Computed values

Task: estimate the HSEsol result for a complex of Y replacing Zr and Y replacing Zr in zircon-type ZrSiO4 (in its lowest form at each charge) (remark: not checked against measurements).
Answer: relaxation volume (charge state -1, electron reservoir at the VBM) 16.7 Å3 and relaxation volume in charge state -1 with the Fermi level at the conduction band minimum 12.6 Å3

Task: estimate the DD-r2SCAN result for Si on Hf's site next to W on Hf's site in monoclinic HfO2 [P21/c] (in its lowest form at each charge) (remark: not checked against measurements).
Answer: relaxation volume ΔV_rel of the 0 charge state -2.7 Å3

Task: estimate the DFT-r2SCAN result for In on Ga's site next to a vacancy of N in wurtzite GaN [P63mc] (in its lowest form at each charge) (remark: not checked against measurements).
Answer: relaxation volume (charge state +2, electron reservoir at the VBM) 10.7 Å3, relaxation volume in charge state +2 with the Fermi level at the conduction band minimum 22.1 Å3, linear strain dependence of the formation energy under in-plane biaxial tension on (001), defect charge +2, Fermi level pinned at the valence band edge -247 meV/%, lowest slope of formation energy vs. tensile strain among defect orientations, uniaxial stress along [100], charge +2, Fermi level at the valence band maximum -109 meV/% and max. dE_f/dε over orientations (uniaxial stress ∥ [100], tensile ε > 0, q = +2, EF = E_VBM) -70 meV/%

Q: What does RPBE give for an Ag-vacancy complex in α-tantalum metal (in the lowest form on its migration path) (remark: the same calculation in PBEsol missed its lab check)?
A: The Ω_rel is -8.8 Å3.

Task: estimate the DFT-r2SCAN result for C on N's site next to C on N's site in β-Si3N4 [P63/m] (in its lowest form at each charge) (remark: not checked against measurements).
Answer: relaxation volume ΔV_rel of the 0 charge state 4.2 Å3, rate of change of formation energy with (001) in-plane biaxial tensile strain at charge 0 -310 meV/% and slope of defect formation energy vs. axial tensile strain, uniaxial stress in the [100] direction, q = 0 -90 meV/%

Q: What does DD-r2SCAN give for a complex of Mg replacing Ga and a P vacancy defect in cubic gallium(III) phosphide (in its lowest form at each charge) (remark: not checked against measurements)?
A: The relaxation volume ΔV_rel of the 0 charge state is -6.4 Å3, the min. slope of formation energy vs. (001) biaxial tensile strain across orientational variants of the defect, charge 0 is 36 meV/%, the largest (most positive or least negative) strain derivative of the formation energy among defect orientations, (001) biaxial tension, q = 0 is 53 meV/%, the lowest slope of formation energy vs. tensile strain among defect orientations, uniaxial stress along [110], charge 0 is 4 meV/% and the dE_f/dε for uniaxial stress ∥ [110] (ε > 0 in tension, q = 0, max. over orientations) is 39 meV/%.

Q: What does DFT-r2SCAN give for Ar diffusing interstitially in trinickel silicide [No. 221] (at rest Ar takes a site of Si and pushes that atom out, at the highest saddle for diffusion in three dimensions, Ar next to 9 Ni and 4 Si, host Ni displaced off the lattice sites) (remark: rough, from a coarse k-mesh)?
A: The Ω_rel is 32.1 Å3.

Task: estimate the DD-r2SCAN result for Ga on Zr's site next to Ta on Zr's site in monoclinic ZrO2 [P21/c] (in its lowest form at each charge) (remark: not checked against measurements).
Answer: relaxation volume (charge state -1, electron reservoir at the VBM) -2.9 Å3 and relaxation volume in charge state -1 with the Fermi level at the conduction band minimum -3.2 Å3

Task: estimate the DFT-HSE06 result for Be on Si's site next to P on Si's site in 4H-SiC [P63mc] (in its lowest form at each charge) (remark: not checked against measurements).
Answer: relaxation volume (charge state -1, electron reservoir at the VBM) -3.7 Å3, relaxation volume in charge state -1 with the Fermi level at the conduction band minimum -4.0 Å3, linear strain dependence of the formation energy under in-plane biaxial tension on (001), defect charge -1, Fermi level pinned at the valence band edge 131 meV/%, lowest slope of formation energy vs. tensile strain among defect orientations, uniaxial stress along [100], charge -1, Fermi level at the valence band maximum 48 meV/% and max. dE_f/dε over orientations (uniaxial stress ∥ [100], tensile ε > 0, q = -1, EF = E_VBM) 54 meV/%

Q: What does DFT-HSE06 give for a complex of Si replacing Al and interstitial H in rhombohedral lanthanum aluminum oxide (in its lowest form at each charge) (remark: rough, as the host's stress is far from linear; not checked against measurements)?
A: The relaxation volume ΔV_rel of the 0 charge state is 3.7 Å3, the rate of change of formation energy with (001) in-plane biaxial tensile strain at charge 0 is -101 meV/%, the lowest slope of formation energy vs. tensile strain among defect orientations, uniaxial stress along [100], charge 0 is -233 meV/% and the dE_f/dε for uniaxial stress ∥ [100] (ε > 0 in tension, q = 0, max. over orientations) is 112 meV/%.

Task: estimate the DFT-r2SCAN result for a complex of As replacing Si and C replacing O in quartz (silicon dioxide) [No. 154] (in its lowest form at each charge) (remark: not checked against measurements).
Answer: relaxation volume (charge state -1, electron reservoir at the VBM) 34.3 Å3, relaxation volume in charge state -1 with the Fermi level at the conduction band minimum 19.4 Å3, linear strain dependence of the formation energy under in-plane biaxial tension on (001), defect charge -1, Fermi level pinned at the valence band edge -214 meV/%, lowest slope of formation energy vs. tensile strain among defect orientations, uniaxial stress along [100], charge -1, Fermi level at the valence band maximum -133 meV/% and max. dE_f/dε over orientations (uniaxial stress ∥ [100], tensile ε > 0, q = -1, EF = E_VBM) -22 meV/%

Task: estimate the DD-r2SCAN result for a complex of Ca replacing Al and Hf replacing Al in wurtzite aluminium nitride (in its lowest form at each charge) (remark: not checked against measurements).
Answer: relaxation volume (charge state -1, electron reservoir at the VBM) 21.9 Å3, relaxation volume in charge state -1 with the Fermi level at the conduction band minimum 14.9 Å3, linear strain dependence of the formation energy under in-plane biaxial tension on (001), defect charge -1, Fermi level pinned at the valence band edge -654 meV/%, lowest slope of formation energy vs. tensile strain among defect orientations, uniaxial stress along [100], charge -1, Fermi level at the valence band maximum -237 meV/% and max. dE_f/dε over orientations (uniaxial stress ∥ [100], tensile ε > 0, q = -1, EF = E_VBM) -225 meV/%